DFT results

P21/c ZrO$_{2}$ co-doped with 12.5% Gd and 6.25% Si on the cation sublattice, charge-compensated by vacancies on 3.12% of O sites, stress-free, Zr$_{26}$Gd$_{4}$Si$_{2}$O$_{62}$ SQS supercell, one configuration by GGA-PBEsol (remark: not checked against measurements; the polar phase is strongly distorted) → relative energy with respect to the ferroelectric Pca2_1 phase -6.2 meV per formula unit
monoclinic Hf$_{0.5}$Zr$_{0.5}$O$_{2}$ (P21/c) alloyed with Ti at 3.12% of the metal sites, stress-free, Zr$_{16}$Hf$_{15}$TiO$_{64}$ SQS supercell, one configuration by r²SCAN (remark: not checked against measurements) → relative energy with respect to the ferroelectric Pca2_1 phase -56.7 meV per formula unit
tetragonal ZrO$_{2}$ (P42/nmc) doped with nitrogen on 6.25% of the anion sites, charge-balanced by oxygen vacancies on 3.12% of the O sites, no applied stress or strain, modeled with a Zr$_{32}$O$_{58}$N$_{4}$ cell by GGA-PBEsol (remark: the same calculation in r2SCAN+rVV10 missed its lab check; the polar phase is strongly distorted; a more distorted form of the stress-free polar phase is lower) → relative energy with respect to the ferroelectric Pca2_1 phase -20.4 meV per formula unit
scandium and tantalum co-doped tetragonal-phase HfO$_{2}$ (P42/nmc), at 6.25% and 6.25% of cation sites, respectively, stress-free, Hf$_{28}$Sc$_{2}$Ta$_{2}$O$_{64}$ SQS supercell, one configuration by r2SCAN+rVV10 (remark: this method missed its lab check) → relative energy with respect to the ferroelectric Pca2_1 phase 76.5 meV per formula unit
Hf$_{0.5}$Zr$_{0.5}$O$_{2}$:B (6.25 cat%) in the monoclinic P21/c phase with compensating V_O on 1.56% of sites, stress-free, Hf$_{15}$Zr$_{15}$B$_{2}$O$_{63}$ SQS supercell, one configuration by r2SCAN+rVV10 (remark: not checked against measurements) → relative energy with respect to the ferroelectric Pca2_1 phase -41.8 meV per formula unit
(Al, Ga)-codoped Hf$_{0.5}$Zr$_{0.5}$O$_{2}$ in the antipolar Pbca structure (3.12% and 3.12% cation substitution, respectively, with compensating vacancies at 1.56% of O sites), stress-free, Hf$_{15}$Zr$_{15}$AlGaO$_{63}$ SQS supercell, one configuration by HSE06 on r2SCAN+rVV10 geometries (remark: not checked against measurements) → relative energy with respect to the ferroelectric Pca2_1 phase 3.8 meV per formula unit
tetragonal P42/nmc phase of ZrO$_{2}$ with La (3.12% of cation sites) and Al (3.12% of cation sites), charge-balanced by vacancies on 1.56% of the O sublattice, stress-free, Zr$_{30}$LaAlO$_{63}$ SQS supercell, one configuration by r2SCAN+rVV10 (remark: this method missed its lab check) → relative energy with respect to the ferroelectric Pca2_1 phase -12.4 meV per formula unit
HfO$_{2}$ in the orthorhombic Pbcn structure with 3.12% Sc and 3.12% Nb substitution on the cation sublattice, stress-free, Hf$_{30}$ScNbO$_{64}$ SQS supercell, one configuration by GGA-PBEsol (remark: not checked against measurements) → relative energy with respect to the ferroelectric Pca2_1 phase 57.5 meV per formula unit